Crystal; Case; Method; Remark; Result
Co(0001) (clean surface); "C atom (bonded to H and 2 C, and to 3 Co of the surface; one of 2 alike) of intact adsorbed Mo(C6H6)2, coverage = 1.19/nm2"; r2SCAN ΔSCF on r2SCAN+rVV10 geometries; "its lab check passed, but had no case like this; partly dissociated, with a bond stretched by over 18%"; core-level C 1s binding energy (from the Fermi level, calibrated to one measured line) 284.60 eV
Mo(110) (clean); "band of the rock of CH3 bonded to C (mixed with the C-C stretch of CH3 bonded to C; the lower in wavenumber of 2 such; one mode per cell) at the reacting site after the step EtSH → SEt* + H* (EtSH dissociates at a bond to H), 1.1 nm² surface cell"; r2SCAN+rVV10; "not checked against measurements; the product may have lower forms"; infrared intensity (per cell, field normal to the surface) 5.4 km/mol
reaction Ta(HN(CH3)2)(N(CH3)2)4N* → Ta(N(CH3)2)4N* + HN(CH3)2* on N-terminated ε-TaN(10-11); -; harmonic transition-state theory on RPBE//rev-vdW-DF2; -; "log10 of the forward rate constant in s⁻¹ (200 °C) 12.1; log10 of the forward rate constant in s⁻¹ (300 °C) 12.2; log10 of the forward rate constant in s⁻¹ (400 °C) 12.3"
regular Si atom (as a self-trapping site) near the interface of SiO2 on Si(001); z = 2.3 Å into a-SiO2 (z = 0 at interface 2), bonding neighbors: 4 O; HISS; "one site in one model; shallow levels aren't counted"; stable charge across the gap of Si 0.00 e